First-principles data

Crystal	Space group	Functional	Shear modulus (Hill average) [GPa]	Young's modulus (Hill average) [GPa]	Poisson's ratio (Hill average)	Longitudinal speed of sound in a polycrystal [km/s]	Transverse speed of sound in a polycrystal [km/s]	Elastic Debye temperature [K]
Cr5 In1 V6	Immm, no. 71	PBEsol	53.01	146.9	0.386	6.196	2.673	385.5